compound, symmetry, case, theory, remark, surface energy [J/m2]
SrTiO3, R-3, "(11-20) surface, 10.7 Å film", r2SCAN+D3(BJ)-ATM+SOC, doubtful: it includes the strain energy of another functional's geometry, 0.8
PtCaAs, #187, "(11-20) facet, 4.2 Å film", hybrid DFT (HSE06), doubtful: it includes the strain energy of another functional's geometry, 0.9
BaGeAs, P-6m2, "(11-20) surface, 18.3 Å film", optB88-vdW, doubtful: it includes the strain energy of another functional's geometry, 0.4
RbFr₄Br₅, #71, "(010) facet, 10.9 Å film", PET-MAD-S 1.6 (machine-learned potential), -, 0.1